Simulation summary

compound, symmetry, theory, result
Tl₃IBr₂, P3̄m1, r²SCAN+rVV10, "electrons per atom (filled shells, Tl 6s) 2.0; band centre from the valence band top (filled shells, Tl 6s) -4.07 eV; electrons per atom (filled shells, Tl 6p) 0.9; electrons per atom (filled shells, I 5p) 5.2; band centre from the valence band top (filled shells, I 5p) -1.61 eV; electrons per atom (filled shells, Br 4p) 5.4"
CaNiPu₂N₄, Cmcm, DFT (r2SCAN), magnetic moment 0.75 μB/atom
TiAu2Zn2, Cmcm, DFT (r2SCAN), states at the Fermi level 0.43 per eV per atom
Hf₅B₆, Cmmm, DFT (r2SCAN), resistivity times mean free path along worst axis 32.6 ×10⁻¹⁶ Ω m²
ScZrCoRh, F4̄3m, DFT (r2SCAN), "electrons per atom (filled shells, Sc 3d) 1.8; band centre from the Fermi level (filled shells, Sc 3d) -2.38 eV; electrons per atom (filled shells, Zr 4d) 3.1; band centre from the Fermi level (filled shells, Zr 4d) -2.57 eV; electrons per atom (filled shells, Co 3d) 7.8; band centre from the Fermi level (filled shells, Co 3d) -2.23 eV"
Tl₂NpCl₄F₂, C2/m, r²SCAN+rVV10 shifted to the HSE06 gap, refractive index at 589 nm (at 46° from c) 1.85; refractive index at 589 nm (along b) 1.94; refractive index at 589 nm (at 37° from a) 1.95
RhPt₆Au, C2/m, DFT (r2SCAN), magnetisation 0.33 T; spin polarisation at Fermi level -22 %
Ba₄InNbO₈, Cmmm, DFT (r2SCAN), shear modulus 52.6 GPa; Young's modulus 136 GPa; Poisson ratio 0.29; density 6.34 g/cm³; hydrostatic bulk modulus 110 GPa; universal anisotropy index 0.13
La₈Sb₅Se, I4̄, r²SCAN+rVV10, formation energy -1.41 eV/atom
Ag₃RuCl₈, C222, r²SCAN+rVV10, field gradient Vzz (Ru) -10.3 ×10²¹ V/m²; field gradient's asymmetry (Ru) 0.98; quadrupole coupling size (Ru) 115 MHz; highest NQR line (Ru) 30.5 MHz
La₄RuZn₂, C2/m, DFT (r2SCAN), width of hyperbolic range 0.00 eV; mean interband ε2 from 800 to 2500 nm 46
MgAlF₅, C2/c, r²SCAN shifted to the HSE06 gap, onset of direct absorption at 1 per μm 10.00 eV; theoretical onset above band gap 0.49 eV; onset of direct absorption at 10 per μm 10.71 eV; direct absorption at 589 nm 0.00 per μm; efficiency of an ideal solar cell 0.5 μm thick by direct absorption 0.0 %
Rb₃Sr₂NpTe₆, C2/m, r²SCAN+rVV10, hole mass (at 4° from a) 2.5 m_e; hole mass (along b) 4.4 m_e; hole mass (at 4° from the normal to the ab plane) 5.5 m_e
K4CrPu3S8, R-3m, r²SCAN+rVV10 shifted to the HSE06 gap, refractive index at long wavelengths 2.45; electronic permittivity 5.99; refractive index at 589 nm 2.56; birefringence at long wavelengths 0.462; birefringence at 589 nm 0.560; onset of direct absorption at 1 per μm 1.69 eV
Cs₄Au₂O, C2/m, DFT (r2SCAN), field gradient Vzz (O) -0.35 ×10²¹ V/m²; field gradient's asymmetry (O) 0.13; quadrupole coupling size (O) 0.217 MHz; highest NQR line (O) 0.065 MHz
BaCeCuTeS₂, Cmcm, hybrid DFT (HSE06), theoretical least direct gap 1.74 eV